Calculated properties

GeSc in Cmcm; anisotropic Eliashberg theory in r2SCAN; anisotropic Eliashberg Tc (r2SCAN, with any spin-orbit correction) 0.0 K
Ba3BiN in P63/mmc, carriers: holes; a model fitted to full electron-phonon transport (PBEsol, on bands fitted to HSE06's, with spin-orbit coupling); optimal orientation-averaged p-type S²σ from a model fitted to full e-ph matrix elements 8.8 μW/(cm K²)
SSeW in P-3m1, temperature: 300; r2SCAN+rVV10; phonon thermal conductivity along the c axis at 300 K from r2SCAN Boltzmann transport calculations 1.09 W m-1 K-1
ordered Ba0.5Sr0.5F2 in P4/mmm; HSE; computed energy gap 8.53 eV